PBEsol ΔSCF on r2SCAN geometries gives a Ta–Ba defect pair (Ta<sub>Hf</sub>–Ba<sub>Hf</sub>) in monoclinic hafnia (charge -1, atom: Ba with 7 O at 2.36 to 2.59 Å, part of the defect) (remark: such values missed their lab check, which had only other elements) a core-level Ba 3d binding-energy shift (relative to Ba on Hf's site at charge -2) of 0.27 eV.